{"formula": "La2HfZrN2O4", "sg": "C2", "xc": "LDA", "remark": "doubtful: it includes the strain energy of another functional's geometry", "mixing enthalpy with respect to I212121 LaHfNO2 and I212121 LaZrNO2 [meV atom⁻¹]": -0.037}